First-principles data

- gas-phase reaction ReO3(OtBu) → ReO3 + OtBu: a collision-limit estimate on ωB97M-V//PBE0-D3(BJ) (remark: not checked against measurements) log10 of an upper bound on the high-pressure rate constant in s⁻¹ (200 °C) -25.5, log10 of an upper bound on the high-pressure rate constant in s⁻¹ (300 °C) -17.7, log10 of an upper bound on the high-pressure rate constant in s⁻¹ (400 °C) -12.1